According to EAM (force field), hexagonal CoPtNi6 (space group P-6m2) has a lowest ω_opt(Γ) (< 0 if imaginary) of 101.5 1/cm.

At the GGA-PBEsol level, HfTa3C4 (space group C2/m) shows a mean density of states in a window of roughly ±0.2 eV centred on EF of 0.288 states/eV per atom.